Simulation summary

[r²SCAN] Ti-V-Al compound TiV4Al5 (space group No. 123): shear modulus = 53.4 GPa, modulus of elasticity = 139 GPa, Poisson ratio (ν) = 0.30, D_calc = 4.35 g/cm3, bulk modulus −V(∂P/∂V) = 115 GPa, universal anisotropy index A^U = 28